- cubic CoAl (space group Pm3̄m, cubic), He trapped at a vacancy of Co: PBEsol on rescaled r²SCAN geometries (remark: not checked against measurements; run without spin, though r2SCAN would give the crystal moments) log10 of the vacancies per host atom needed to trap half of the He (100 °C) -47.2, log10 of the vacancies per host atom needed to trap half of the He (400 °C) -26.1, log10 of the vacancies per host atom needed to trap half of the He (800 °C) -16.3
- Co (space group Fm-3m), He trapped at a vacancy, ferromagnetic: PBEsol on rescaled RPBE geometries (remark: not checked against measurements) log10 of the vacancies per host atom needed to trap half of the He (100 °C) -33.5, log10 of the vacancies per host atom needed to trap half of the He (400 °C) -18.5, log10 of the vacancies per host atom needed to trap half of the He (800 °C) -11.6
- cubic TiC (space group Fm3̄m, cubic), He trapped at a vacancy of C: r2SCAN (remark: not checked against measurements) log10 of the vacancies per host atom needed to trap half of the He (100 °C) -39.9, log10 of the vacancies per host atom needed to trap half of the He (400 °C) -21.8, log10 of the vacancies per host atom needed to trap half of the He (800 °C) -13.4
- cubic OsAl (space group Pm3̄m, cubic), He trapped at a vacancy of Al: r²SCAN+rVV10 on rescaled r²SCAN geometries (remark: not checked against measurements; the lone vacancy reconstructs, with one Os atom moved from its own site to a site of Al) log10 of the vacancies per host atom needed to trap half of the He (100 °C) -44.5, log10 of the vacancies per host atom needed to trap half of the He (400 °C) -24.6, log10 of the vacancies per host atom needed to trap half of the He (800 °C) -15.4
- TiAlN2 (space group I41/amd), He trapped at a vacancy of Ti: PBEsol on rescaled r²SCAN geometries (remark: not checked against measurements; the lone vacancy reconstructs, with one Al atom moved from its own site to a site of Ti) log10 of the vacancies per host atom needed to trap half of the He (100 °C) -53.6, log10 of the vacancies per host atom needed to trap half of the He (400 °C) -29.8, log10 of the vacancies per host atom needed to trap half of the He (800 °C) -18.8
- Ti2N (space group P42/mnm), He trapped at a vacancy of N: RPBE on rescaled r²SCAN geometries (remark: not checked against measurements) log10 of the vacancies per host atom needed to trap half of the He (100 °C) -4.9, log10 of the vacancies per host atom needed to trap half of the He (400 °C) -2.8, log10 of the vacancies per host atom needed to trap half of the He (800 °C) -1.8